MACE-MPA-0 (machine-learned potential) gives a neutral bismuth-on-tellurium antisite defect (BiTe) in a sheet of Bi₂Te₂Se (supercell of 35 atoms at an in-plane biaxial strain of -1%, chemical potentials of the pure elements) a ΔEf of 0.79 eV.
GGA-PBEsol gives Ta₂Nb₂Mo₂C₃ (C2/m) a lattice parameter a of 11.06 Å, a cell length b of 3.083 Å, a unit-cell parameter c of 7.155 Å, a mass per unit volume of 10.82 g/cm^3, an avg. NN distance rNN of 2.138 Å and an interaxial angle β in the conventional cell of 102.8 degrees.